Simulation summary

Compound & Symmetry & Functional & Longest center-to-vertex distance in the Ag coordination polyhedron [Å] \\
\hline
AgCo$_2$CuNb$_2$ & Pmma & GGA-PBEsol & 2.508 \\